First-principles data

Task: estimate the r2SCAN+rVV10 and r2SCAN result for Ag2In2Se6Si (Cc).
Answer: strongest infrared line wavenumber 435 cm-1, intensity of the strongest infrared line 357 km/mol, IR intensity summed over all modes 2041 km/mol and largest ωLO among the polar modes 463 cm-1

Q: What does r²SCAN give for thallium vanadium oxide (Tl2V8O21) (C2/m)?
A: The volume is 13.1 A^3/atom.

Task: estimate the r²SCAN result for Sr2ZnN2 (I4/mmm).
Answer: average Sr vibrational frequency ωav 133 cm-1, average Zn vibrational frequency ωav 185 cm-1 and average N vibrational frequency ωav 392 cm-1

Q: What does PBEsol+U give for pyrochlore Lu2O7Ru2 (remark: without LO-TO splitting)?
A: The top zone-centre optical mode is 731 cm-1.